Computed values

- gas-phase ligand metathesis Co(acac)2 + SiH<sub>2</sub>I<sub>2</sub> → Co(acac)I + SiH<sub>2</sub>IOC(CH<sub>3</sub>)(CHC(CH<sub>3</sub>)(O)), acac: acetylacetonate: ωB97M-V//ωB97X-D3(BJ) (remark: not checked against measurements) transition-state enthalpy at 298 K (relative to the separated reactants, quartet path, step 1 of 2) -2.6 kJ/mol
- gas-phase ligand exchange Co(Me-amd)2 + SiH2Cl2 → Co(Me-amd)Cl + SiH2ClN(C(CH3)(NCH3))(CH3), Me-amd: N,N'-dimethylacetamidinate: ωB97M-V//ωB97X-D3(BJ) (remark: not checked against measurements; DFT didn't confirm the whole path) transition-state enthalpy at 298 K (relative to the separated reactants, quartet path, step 2 of 2) -29.1 kJ/mol
- gas-phase silylation of the 1,5-cyclooctadiene complex Pt(CH<sub>3</sub>)<sub>2</sub>(cod) with Si<sub>2</sub>Cl<sub>6</sub> to Pt(SiCl<sub>3</sub>)(CH<sub>3</sub>)(cod) + SiCl<sub>3</sub>CH<sub>3</sub>, cod: 1,5-cyclooctadiene: r2SCAN-D4//ωB97X-D3(BJ) (remark: not checked against measurements; part of the path wasn't followed, so the barrier may be higher) transition-state enthalpy at 298 K (relative to the separated reactants, singlet path, step 2 of 2) -12.7 kJ/mol
- gas-phase ligand-exchange reaction Hf(C<sub>2</sub>H<sub>5</sub>)Cl<sub>3</sub> + Zn(C<sub>2</sub>H<sub>5</sub>)<sub>2</sub> → Hf(C<sub>2</sub>H<sub>5</sub>)<sub>2</sub>Cl<sub>2</sub> + Zn(C<sub>2</sub>H<sub>5</sub>)Cl: ωB97M-V//ωB97X-D3(BJ) (remark: not checked against measurements; the saddle lies below the separated products; a lower saddle may exist; part of the path wasn't followed, so the barrier may be higher) transition-state enthalpy at 298 K (relative to the separated reactants, singlet path) -5.2 kJ/mol
- vapor-phase conversion of RhH(PF<sub>3</sub>)<sub>3</sub> and N<sub>2</sub>O to RhH(O)(PF<sub>3</sub>)<sub>3</sub> and N<sub>2</sub> via oxygen transfer: PBE0-D3(BJ)//ωB97X-D3(BJ) (remark: the same calculation in ωB97M-V missed its lab check on activation energies; a far lower saddle may exist) transition-state enthalpy at 298 K (relative to the separated reactants, triplet path, step 2 of 2) 174.3 kJ/mol
- CuI + N<sub>2</sub>H<sub>4</sub> → Cu(NH<sub>2</sub>)<sub>2</sub>I (gas phase, oxidative addition): r2SCAN-D4//ωB97X-D3(BJ) (remark: the same calculation in ωB97M-V missed its lab check on activation energies; spin-contaminated; part of the path wasn't followed, so the barrier may be higher) transition-state enthalpy at 298 K (relative to the separated reactants, singlet path) -63.4 kJ/mol
- gas-phase ligand exchange Pt(acac)2 + Al(CH3)2Cl → Pt(acac)Cl + Al(acac)(CH3)2, acac: acetylacetonate: ωB97M-V//ωB97X-D3(BJ) (remark: not checked against measurements) transition-state enthalpy at 298 K (relative to the separated reactants, singlet path, step 2 of 2) -88.4 kJ/mol
- gas-phase protolysis Ti(N(CH3)2)3Cp + HI → Ti(N(CH3)2)2CpI + HN(CH3)2: PW6B95-D3(BJ)//ωB97X-D3(BJ) (remark: the same calculation in ωB97M-V missed its lab check on activation energies) transition-state enthalpy at 298 K (relative to the separated reactants, singlet path, step 2 of 2) -106.2 kJ/mol
- gas-phase ligand exchange TiCpCl3 + Al(CH3)3 → Ti(CH3)Cl3 + Al(CH3)2Cp: PW6B95-D3(BJ)//ωB97X-D3(BJ) (remark: not checked against measurements; a lower saddle may exist) transition-state enthalpy at 298 K (relative to the separated reactants, singlet path, step 1 of 2) 132.8 kJ/mol
- gas-phase ligand exchange Ru(CH3)Cp(CO)2 + AlCl3 → Ru(CH3)Cl(CO)2 + AlCpCl2: r2SCAN-D4//ωB97X-D3(BJ) (remark: not checked against measurements; a lower saddle may exist) transition-state enthalpy at 298 K (relative to the separated reactants, singlet path, step 1 of 2) 41.2 kJ/mol
- the gas-phase ligand exchange Sc(Me-amd)Cp2 + SiH2Cl2 → ScCp2Cl + SiH2ClN(C(CH3)(NCH3))(CH3), Me-amd: N,N'-dimethylacetamidinate: ωB97M-V//ωB97X-D3(BJ) (remark: not checked against measurements) transition-state enthalpy at 298 K (relative to the separated reactants, singlet path, step 2 of 2) 9.0 kJ/mol
- gas-phase reaction Ru(C2H5)Cp(CO)2 + Si(OH)(OSiH3)3 → Ru(C2H5)(OH)(CO)2 + Si(OSiH3)3(cyclo[CHCHCHCHCH]), second reactant: a molecular model of a lone silanol; surface modeled: silica: PW6B95-D3(BJ)//ωB97X-D3(BJ) (remark: not checked against measurements; another of the model's groups binds in the highest saddle, which may lie too low) transition-state enthalpy at 298 K (relative to the separated reactants, singlet path, step 1 of 2) 152.1 kJ/mol
- the gas-phase insertion MoH2(EtCp)2 + SiH2 → MoH(EtCp)2(SiH3): r2SCAN-D4//ωB97X-D3(BJ) (remark: the same calculation in ωB97M-V missed its lab check on activation energies) transition-state enthalpy at 298 K (relative to the separated reactants, singlet path, step 2 of 2) -115.8 kJ/mol
- gas-phase ligand-exchange reaction ZrF<sub>4</sub> + SiH<sub>2</sub>Cl<sub>2</sub> → ZrHF<sub>3</sub> + SiHCl<sub>2</sub>F: PBE0-D3(BJ)//ωB97X-D3(BJ) (remark: not checked against measurements) transition-state enthalpy at 298 K (relative to the separated reactants, singlet path, step 1 of 2) 68.8 kJ/mol
- gas-phase conversion of Ti(N(CH<sub>3</sub>)<sub>2</sub>)4 to Ti(N(CH<sub>3</sub>)<sub>2</sub>)3(SiHCl<sub>2</sub>) by SiH<sub>2</sub>Cl<sub>2</sub> with elimination of HN(CH<sub>3</sub>)<sub>2</sub>: PBE0-D3(BJ)//ωB97X-D3(BJ) (remark: not checked against measurements; part of the path wasn't followed, so the barrier may be higher) transition-state enthalpy at 298 K (relative to the separated reactants, singlet path, step 1 of 2) 43.4 kJ/mol
- gas-phase ligand-exchange reaction MoBr<sub>4</sub> + BCl<sub>3</sub> → MoBr<sub>3</sub>Cl + BBrCl<sub>2</sub>: PBE0-D3(BJ)//ωB97X-D3(BJ) (remark: not checked against measurements; one step's saddle wasn't found in DFT) transition-state enthalpy at 298 K (relative to the separated reactants, triplet path, step 2 of 2) 16.0 kJ/mol
- the gas-phase protolysis Pt(MeCp)(CH3)Cl2 + HCl → Pt(MeCp)Cl3 + CH4: PBE0-D3(BJ)//ωB97X-D3(BJ) (remark: the same calculation in ωB97M-V missed its lab check on activation energies) transition-state enthalpy at 298 K (relative to the separated reactants, singlet path, step 2 of 2) 147.6 kJ/mol
- gas-phase silylation Ir(EtCp)(CO)2 + SiH4 → Ir(SiH3)(CO)2 + EtCpH, EtCpH: 1-ethylcyclopentadiene: ωB97M-V//ωB97X-D3(BJ) (remark: not checked against measurements) transition-state enthalpy at 298 K (relative to the separated reactants, singlet path, step 1 of 2) 113.6 kJ/mol
- gas-phase ligand-exchange reaction Ir(CH<sub>3</sub>)<sub>3</sub>F<sub>3</sub> + Al(CH<sub>3</sub>)<sub>3</sub> → Ir(CH<sub>3</sub>)<sub>4</sub>F<sub>2</sub> + Al(CH<sub>3</sub>)<sub>2</sub>F: PW6B95-D3(BJ)//ωB97X-D3(BJ) (remark: not checked against measurements; part of the path wasn't followed, so the barrier may be higher; strong spin-orbit coupling is left out) transition-state enthalpy at 298 K (relative to the separated reactants, doublet path) -77.4 kJ/mol